Computed values

LuYMg8Rb2Sb8 (C2/m) by SevenNet-l3i5 (machine-learned potential) → bulk modulus B0 37 GPa
AuCuSn2 (P-3m1) by PBEsol → bulk modulus B0 93 GPa